First-principles data

V₂ZnMg₃O₈ in R-3m by MACE-MPA-0 (machine-learned potential) → volume per atom 10.9 Å^3/atom